Formula  System  Theory  Remark  Intra-adsorbate C–O bond length [angstrom]
RhCp(CO)2 adsorbed on Rh(211) precovered with 11.2 H per nm²  periodic surface cell of 1.78 square nanometres  rev-vdW-DF2  an adsorbate's ring lies on the surface, and has nearly left its metal  1.18